DFT results

At the r2SCAN+rVV10 level, wurtzite Al0.75Sc0.25N with Be on 6.25% of the cation sites and compensating vacancies on 2.08% of the N sites (unstressed, disorder represented by a single Al33Sc12Be3N47 quasirandom cell) shows a crystal volume per cation-sublattice site of 22.37 Å3, an axial ratio of 1.556 and an average internal structural parameter u of 0.3904.
According to r2SCAN+rVV10, wurtzite GaN with 8.33% Mg and 8.33% Sn on the cation sublattice (unstressed, disorder represented by a single Ga40Mg4Sn4N48 quasirandom cell) has a crystal volume per cation-sublattice site of 23.42 Å3, an axial ratio of 1.622 and an average internal structural parameter u of 0.3782.
At the r2SCAN+rVV10 level, antipolar orthorhombic (Pbca) ZrO2 with Ce on 12.5% of the cation sites, with the dopants filling adjacent cation planes in turn, normal to the polar phase's c axis (unstrained Zr28Ce4O64 supercell) shows a crystal volume per cation-sublattice site of 34.59 Å3.
At the r2SCAN+rVV10 level, t-HfO2:Gd (P42/nmc) with 6.25% Gd on the cation sublattice and 1.56% charge-compensating V_O on the O sublattice (on a (001) polar-phase template at -1% epitaxial strain, in its own energetically favored orientation, one Hf30Gd2O63 quasirandom configuration) (remark: the tetragonal cell is distorted, and is tetragonal only on average; the atoms moved further after the cell was relaxed, which leaves some stress) shows a crystal volume per cation-sublattice site of 33.04 Å3 and an average in-plane normal stress, (σ_1 + σ_2)/2, tension positive of -3.6 GPa.
According to r2SCAN+rVV10, polar orthorhombic HfO2 with Zr substituting for 50% of the cations (no applied stress, one quasirandom Hf16Zr16O64 supercell, single-domain homogeneous reversal by way of the T phase (P4_2/nmc)) has a V_TS per cation of 33.55 Å3 and a calculated energy band gap (at the transition state) of 4.86 eV.
At the r2SCAN+rVV10 level, polar o-ZrO2 co-doped on the cation sublattice with Sc (3.12%) and Ta (3.12%) (unstressed, disorder represented by a single Zr30ScTaO64 quasirandom cell) shows a crystal volume per cation-sublattice site of 33.76 Å3 and a mean polar displacement of the anions from their fluorite sites of 0.288 angstrom.
At the r2SCAN+rVV10 level, 12.5 cat.% Al + 6.25 cat.% Si co-doped tetragonal Hf0.5Zr0.5O2 (P42/nmc) with compensating O vacancies on 3.12% of O sites (unstressed, disorder represented by a single Hf13Zr13Al4Si2O62 quasirandom cell) (remark: the tetragonal cell is distorted, and is tetragonal only on average) shows a crystal volume per cation-sublattice site of 32.74 Å3.
At the r2SCAN+rVV10 level, yttrium-doped AlN, hexagonal BN-like polymorph with planarity enforced, 4.17% cation-site doping (unstressed, disorder represented by a single Al46Y2N48 quasirandom cell) shows a crystal volume per cation-sublattice site of 19.98 Å3 and an axial ratio of 1.262.
According to r2SCAN+rVV10, tetragonal (P42/nmc) HfO2 with Er on 6.25% of the cation sites and compensating vacancies on 1.56% of the O sites (clamped to the polar phase's (001) plane at 0% biaxial strain, in its own lowest orientation, one quasi-random Hf30Er2O63 cell) (remark: the tetragonal cell is distorted, and is tetragonal only on average) has a crystal volume per cation-sublattice site of 33.49 Å3 and an average in-plane normal stress, (σ_1 + σ_2)/2, tension positive of 0.9 GPa.
At the r2SCAN+rVV10 level, antipolar orthorhombic (Pbca) HfO2 with Dy on 18.8% of the cation sites and compensating vacancies on 4.69% of the O sites (stress-free, one quasi-random Hf26Dy6O61 cell) (remark: a more distorted form of the stress-free antipolar phase is lower) shows a crystal volume per cation-sublattice site of 34.10 Å3.
According to r2SCAN+rVV10, strontium and titanium co-doped GaN, hexagonal BN-like polymorph with planarity enforced, 12.5% and 12.5% of cation sites respectively (unstressed, disorder represented by a single Ga36Sr6Ti6N48 quasirandom cell) has a crystal volume per cation-sublattice site of 24.21 Å3 and an axial ratio of 1.371.
At the r2SCAN+rVV10 level, the polar Pca2₁ phase of HfO2 with 3.12 cat.% Ba and compensating vacancies on 1.56% of O sites (on a (111) polar-phase template at -2% epitaxial strain, in its own energetically favored orientation, one Hf31BaO63 quasirandom configuration) shows a crystal volume per cation-sublattice site of 32.60 Å3 and an average in-plane normal stress, (σ_1 + σ_2)/2, tension positive of -8.7 GPa.
According to r2SCAN+rVV10, polar orthorhombic (Pca21) HfO2 with Sr on 3.12% of the cation sites and compensating vacancies on 1.56% of the O sites (clamped to the polar phase's (001) plane at -2% biaxial strain, in its own lowest orientation, one quasi-random Hf31SrO63 cell) has a crystal volume per cation-sublattice site of 33.28 Å3 and an average in-plane normal stress, (σ_1 + σ_2)/2, tension positive of -0.9 GPa.
According to r2SCAN+rVV10, wurtzite AlN with 12.5% B and 12.5% Y on the cation sublattice (stress-free, single Al36B6Y6N48 special quasirandom structure, collective polarization reversal through the hexagonal-BN-like intermediate) has a V_TS per cation of 21.03 Å3, a c/a ratio at the saddle point of 1.273 and a calculated energy band gap (at the transition state) of 2.85 eV.
According to r2SCAN+rVV10, the polar Pca2₁ phase of HfO2 with 6.25 cat.% Er and compensating vacancies on 1.56% of O sites (no applied stress, one quasirandom Hf30Er2O63 supercell, single-domain homogeneous reversal by way of the T phase (P4_2/nmc)) (remark: the tetragonal structure is distorted; 4f levels left out) has a V_TS per cation of 33.49 Å3 and a calculated energy band gap (at the transition state) of 4.39 eV.
According to r2SCAN+rVV10, wurtzite AlN with 4.17% In and 4.17% Y on the cation sublattice (unstressed, disorder represented by a single Al44In2Y2N48 quasirandom cell) has a crystal volume per cation-sublattice site of 21.64 Å3, an axial ratio of 1.595 and an average internal structural parameter u of 0.3828.
At the r2SCAN+rVV10 level, non-polar orthorhombic (Pbcn) HfO2 with Al on 12.5% of the cation sites and compensating vacancies on 3.12% of the O sites, with the dopants clustered on neighbouring sites (unstrained Hf28Al4O62 supercell) shows a crystal volume per cation-sublattice site of 35.13 Å3.
According to r2SCAN+rVV10, Lu/Nb co-doped orthorhombic Pbcn HfO2 with 6.25% Lu and 6.25% Nb on the cation sites (unstressed, disorder represented by a single Hf28Lu2Nb2O64 quasirandom cell) has a crystal volume per cation-sublattice site of 36.51 Å3.
According to r2SCAN+rVV10, polar orthorhombic (Pca21) ZrO2 ((001) film at -3% biaxial strain, uniform polarization reversal with oxygen crossing the cation planes, through Pbcm) has a V_TS per cation of 32.34 Å3 and a calculated energy band gap (at the transition state) of 4.22 eV.
At the r2SCAN+rVV10 level, polar orthorhombic ZrO2 with Ti substituting for 6.25% of the cations ((001) growth plane, -3% biaxial strain, disorder represented by a single quasi-random Zr30Ti2O64 supercell) shows a crystal volume per cation-sublattice site of 32.26 Å3, a mean polar displacement of the anions from their fluorite sites of 0.317 angstrom and an average in-plane normal stress, (σ_1 + σ_2)/2, tension positive of -14.6 GPa.
According to r2SCAN+rVV10, Ge-doped antipolar orthorhombic Pbca Hf0.5Zr0.5O2 with 6.25% of the cation sites occupied by Ge (on a (111) polar-phase template at -3% epitaxial strain, in its own energetically favored orientation, one Hf15Zr15Ge2O64 quasirandom configuration) has a crystal volume per cation-sublattice site of 32.03 Å3 and an average in-plane normal stress, (σ_1 + σ_2)/2, tension positive of -10.5 GPa.
According to r2SCAN+rVV10, tetragonal (P42/nmc) ZrO2 with Ca on 6.25% of the cation sites and compensating vacancies on 3.12% of the O sites (clamped to the polar phase's (001) plane at -2% biaxial strain, in its own lowest orientation, one quasi-random Zr30Ca2O62 cell) has a crystal volume per cation-sublattice site of 33.17 Å3 and an average in-plane normal stress, (σ_1 + σ_2)/2, tension positive of -5.2 GPa.
According to r2SCAN+rVV10, wz-Al0.83Sc0.17N with a cation-site La concentration of 16.7% (unstressed, disorder represented by a single Al32Sc8La8N48 quasirandom cell) has a crystal volume per cation-sublattice site of 24.92 Å3, an axial ratio of 1.562 and an average internal structural parameter u of 0.3898.
According to r2SCAN+rVV10, o-Hf0.5Zr0.5O2 (Pca2₁, polar) (film orientation (001), +2% biaxial strain, single quasi-random Hf16Zr16O64 supercell, lowest unconstrained path located for switching 32 formula units) has a V_TS per cation of 34.69 Å3 and a calculated energy band gap (at the transition state) of 4.68 eV.
At the r2SCAN+rVV10 level, polar o-HfO2 co-doped on the cation sublattice with Gd (3.12%) and Ta (3.12%) (no applied stress, one quasirandom Hf30GdTaO64 supercell, single-domain homogeneous reversal by way of the T phase (P4_2/nmc)) (remark: 4f levels left out) shows a V_TS per cation of 33.38 Å3 and a calculated energy band gap (at the transition state) of 4.53 eV.
At the r2SCAN+rVV10 level, layered hexagonal (held flat) Al0.75Sc0.25N with Lu on 2.08% of the cation sites (stress-free, one quasi-random Al35Sc12LuN48 cell) shows a crystal volume per cation-sublattice site of 21.43 Å3 and an axial ratio of 1.251.
At the r2SCAN+rVV10 level, the polar Pca2₁ phase of Hf0.5Zr0.5O2 with 12.5 cat.% Y and compensating vacancies on 3.12% of O sites ((001) growth plane, -2% biaxial strain, disorder represented by a single quasi-random Hf14Zr14Y4O62 supercell) shows a crystal volume per cation-sublattice site of 33.31 Å3, a mean polar displacement of the anions from their fluorite sites of 0.238 angstrom and an average in-plane normal stress, (σ_1 + σ_2)/2, tension positive of -9.2 GPa.
According to r2SCAN+rVV10, polar o-Hf0.5Zr0.5O2 co-doped on the cation sublattice with Ca (6.25%) and Nb (12.5%) (unstressed, one Hf13Zr13Nb4Ca2O64 SQS, uniform polarization inversion, SA-type oxygen displacement across the cation planes, Pbcm structure on the path) has a V_TS per cation of 32.88 Å3 and a calculated energy band gap (at the transition state) of 3.21 eV.
At the r2SCAN+rVV10 level, the polar Pca2₁ phase of ZrO2 with 6.25 cat.% Al and compensating vacancies on 1.56% of O sites (film orientation (001), -3% biaxial strain, single quasi-random Zr30Al2O63 supercell, lowest unconstrained path located for switching 32 formula units) shows a V_TS per cation of 32.45 Å3 and a calculated energy band gap (at the transition state) of 4.09 eV.
At the r2SCAN+rVV10 level, wurtzite AlN with O on 6.25% of the anion sites and compensating vacancies on 2.08% of the cation sites ((0001) film at -2% biaxial strain, Al47N45O3 cell) shows a crystal volume per cation-sublattice site of 20.10 Å3, an axial ratio of 1.649, an average internal structural parameter u of 0.3768 and an average in-plane normal stress, (σ_1 + σ_2)/2, tension positive of -10.1 GPa.
According to r2SCAN+rVV10, wz-Al0.75Sc0.25N with a cation-site Ga concentration of 8.33% (Al32Sc12Ga4N48 SQS (one configuration), (0001) film strained biaxially by 0%, homogeneous +P to -P or reverse switching through the layered hexagonal structure) has a V_TS per cation of 20.29 Å3, a c/a ratio at the saddle point of 1.399 and a calculated energy band gap (at the transition state) of 2.13 eV.
According to r2SCAN+rVV10, orthorhombic Pbca (antipolar) HfO2 doped with Ta at a 12.5% cation-site fraction, charge balanced by cation vacancies at a 3.12% cation-site fraction (unstressed, disorder represented by a single Hf27Ta4O64 quasirandom cell) has a crystal volume per cation-sublattice site of 32.56 Å3.